First-principles data

La4Te7 (No. 35); hybrid DFT (HSE06); D(E) averaged from about 0.4 eV below to about 0.4 eV above EF 0.127 states/eV per atom
Ti2NbCo2Al3 (No. 25), neutral N interstitial (N_i), 32-atom cell; DFT (r2SCAN) (remark: doubtful); D(E) averaged from about 0.4 eV below to about 0.4 eV above EF 0.616 states/eV per atom; spin polarization near the Fermi level 19.66 %; total spin moment per cell 6.526 μ_B; maximum atom-resolved spin moment 1.288 μ_B
dinickel germanide (Ni2Ge) (No. 194), Ta replacing Ge (TaGe), 8.33% Ta; MS-PBEl; D(E) averaged from about 0.4 eV below to about 0.4 eV above EF 0.551 states/eV per atom
Ta8Pt (No. 69), Ti replacing Ta (TiTa) (next to 8 Ta), 1 in 32; DFT (r2SCAN); D(E) averaged from about 0.4 eV below to about 0.4 eV above EF 0.874 states/eV per atom
TiV4Mo3 (P4/mmm); DFT (r2SCAN); D(E) averaged from about 0.4 eV below to about 0.4 eV above EF 1.210 states/eV per atom
Ca6PdSb2 (P-62m); rMS-RPBEl; D(E) averaged from about 0.4 eV below to about 0.4 eV above EF 0.571 states/eV per atom
MgYAu2 (No. 225); rVV10; D(E) averaged from about 0.4 eV below to about 0.4 eV above EF 0.544 states/eV per atom
BaAgSi (Immm), neutral Ba vacancy, 24-atom cell; DFT-PBEsol; D(E) averaged from about 0.4 eV below to about 0.4 eV above EF 0.594 states/eV per atom
ScCoGa3 (No. 221); DFT (r2SCAN); D(E) averaged from about 0.4 eV below to about 0.4 eV above EF 0.441 states/eV per atom
HfTiZr4Ga4 (No. 83); WC; D(E) averaged from about 0.4 eV below to about 0.4 eV above EF 1.017 states/eV per atom; spin polarization near the Fermi level -0.41 %; maximum atom-resolved spin moment 0.849 μ_B
ScIn2S4 (No. 74), Al replacing In (AlIn) (4-fold site), 1 in 8; r2SCAN+D3(BJ)-ATM; D(E) averaged from about 0.4 eV below to about 0.4 eV above EF 0.329 states/eV per atom
Ti2Pd3 (No. 12), In replacing Ti (InTi), 1 in 12; mBEEF; D(E) averaged from about 0.4 eV below to about 0.4 eV above EF 0.672 states/eV per atom
Mn2Pd3 (No. 139); DFT (r2SCAN) (remark: not the ground state); D(E) averaged from about 0.4 eV below to about 0.4 eV above EF 0.369 states/eV per atom; spin polarization near the Fermi level -31.11 %; maximum atom-resolved spin moment 4.217 μ_B [experiment: Mn0.80Pd1.20 (alloy, CuAuI type, P4/mmm): ordered moment 4.2 μB (for Mn, 298 K, neutron diffraction)]
LuWO4 (No. 13), Ta replacing W (TaW), 1 in 4; DFT-PBEsol; D(E) averaged from about 0.4 eV below to about 0.4 eV above EF 0.389 states/eV per atom
Y12In3Al (No. 123), Tl replacing In (TlIn) (site 2 of 2), 1 in 6; DFT-PBEsol; D(E) averaged from about 0.4 eV below to about 0.4 eV above EF 1.157 states/eV per atom
In4N3P (No. 156); DFT (LDA); D(E) averaged from about 0.4 eV below to about 0.4 eV above EF 0.084 states/eV per atom